Calculated properties

Task: estimate the HISS result for the point defect Cl$_{\mathrm{C}}$ in 4H-silicon carbide (at the h site of C, total magnetic moment 0 μ_B for q = +3 and 1 μ_B for q = +2, metastable configuration for q = +3).
Answer: mass-weighted structural difference ΔQ = (Σ m$_i$ ΔR_i²)^½ between charge states +3 and +2 1.44 amu^½ Å and maximum atomic displacement between charge states +3 and +2 0.25 angstrom

Q: What does HSE06 hybrid DFT give for hydrogen interstitial near the interface of nitrided SiO$_2$ on polar 4H-SiC surfaces (1.2 Å into the amorphous SiO2 from interface 2, the C face, (000-1), of 4H-SiC against nitrided SiO2, bonded to 1 N at charge +1, bonded to 1 O at charge -1) (remark: one site in one model; the H stays a proton, with its electrons on the stack's own atoms; its depth differs with its charge; this method missed its lab check; includes rebonding)?
A: The mass-weighted atomic displacement on charge capture or emission, ΔQ (+1/-1) is 7.6 amu^½ Å.

Task: estimate the r2SCAN meta-GGA result for S on O's site in monoclinic ZrO2 (P21/c) (on the O site with 3 Zr neighbours at a mean 2.09 Å, net spin 1 μB at charge +1 and 0 μB at charge 0) (remark: it has rearranged away from the named sites; one charge is never the lowest (negative U)).
Answer: mass-weighted structural difference ΔQ = (Σ m$_i$ ΔR_i²)^½ between charge states +1 and 0 2.51 amu^½ Å and maximum atomic displacement between charge states +1 and 0 0.32 angstrom

Q: What does r2SCAN meta-GGA give for the point defect Rh$_{\mathrm{Si}}$ in beta-silicon nitride (M$_{tot}$ = 2 μ_B at q = -1, M$_{tot}$ = 3 μ_B at q = -2)?
A: The mass-weighted structural difference ΔQ = (Σ m$_i$ ΔR_i²)^½ between charge states -1 and -2 is 1.84 amu^½ Å and the maximum atomic displacement between charge states -1 and -2 is 0.17 angstrom.